First-principles data

| crystal | symmetry | case | method | remark | result |
|---|---|---|---|---|---|
| titanite-type CaGe₂O₅ | C2/c, monoclinic | Bi(Ge) (4-fold site), substituted fraction x = 1/8 | r2SCAN+D3(BJ) | - | net μ_spin per cell 1 μB; maximum site-projected spin moment 0.208 μB |
| monoclinic Fe₆PtNi₂ | C2/m, monoclinic | - | DFT (PBEsol) | - | mean atomic volume 11.6 Å³/atom |
| orthorhombic K₂TlBr₃(010) slab | Immm, orthorhombic | d_slab = 6.5 Å | DFT (r2SCAN) | - | ionization potential (IP) 5.83 eV |
| monoclinic Sc₄FeTe | C2/c, monoclinic | - | optB88-vdW | doubtful: it includes the strain energy of another functional's geometry | formation energy per atom -0.51 eV per atom |
| trigonal In₇Sn₂ | P3̄1m, trigonal | Inᵢ⁰, indium-rich, 27 atoms/cell | MS-PBEl | doubtful: it includes the strain energy of another functional's geometry | formation enthalpy 1.56 eV |
| monoclinic IrSnSe | P2₁/c, monoclinic | In(Sn), substituted fraction x = 1/12 | LAK | doubtful: it includes the strain energy of another functional's geometry | ΔE_sub 0.55 eV |
| Ca4LaSe5 | - | (001) film, about 15 Å thick ({100} on the underlying cubic axes), with Sr for the outermost Ca | SG4 | - | E_vac − EF 2.22 eV |
| TiAgZn2 | P4/mmm | - | PBEsol+DMFT | - | largest lasting magnetic moment of any d shell in the paramagnetic regime 0.495 μB; max. instantaneous d moment 1.854 μB; QP mass enhancement 1.356 |
| monoclinic V₇W₂Mo₂(001) slab | C2/m, monoclinic | d_slab = 5.7 Å | DFT (PBEsol) | - | E_vac − EF 3.96 eV |
| orthorhombic ScHfGe₄ | Amm2, orthorhombic | - | r2SCAN+SOC | - | electronic density of states near the Fermi level (within about 0.2 eV) 0.274 states/eV per atom |
| Nb4InC2P | P-6m2 | - | DFT (PBEsol) | - | electronic density of states near the Fermi level (within about 0.2 eV) 0.421 states/eV per atom; G_Hill 115.0 GPa; Hill-averaged Young's modulus 287.9 GPa; single-crystal elastic constant C11 327.2 GPa; single-crystal elastic constant C12 87.85 GPa; single-crystal elastic constant C13 151.3 GPa |
| monoclinic Sr₂CaSnTe₄ | P2/m, monoclinic | - | hybrid DFT (HSE06) | - | a 8.023 Å; cell length b 4.626 Å; c lattice constant 8.034 Å; theoretical density 4.986 g cm⁻³; mean NN distance 3.248 Å; mean bond length at the Sn site for 6-fold coordination 3.224 Å |